1. Hg₃Cu₆As₄S₁₂ (R3): HSE Young's modulus of elasticity 63.8 GPa, shear modulus 24 GPa, bulk modulus 57 GPa, universal anisotropy index 0.77
2. ordered Mg₀.₅Zn₀.₅GeAs₂ (I4̄): HSE Young's modulus of elasticity 88.9 GPa, shear modulus 35 GPa, bulk modulus 64 GPa, universal anisotropy index 0.56
3. GaHg₂CuS₄ (I4̄2m): HSE Young's modulus of elasticity 65.9 GPa, shear modulus 25 GPa, bulk modulus 67 GPa
4. Zn₂MgSe₃ (Cc): HSE Young's modulus of elasticity 63.2 GPa, shear modulus 24 GPa, bulk modulus 57 GPa
5. ordered Cd₀.₅Zn₀.₅GeP₂ (I4̄): HSE Young's modulus of elasticity 115.3 GPa, shear modulus 46 GPa, bulk modulus 79 GPa, universal anisotropy index 0.51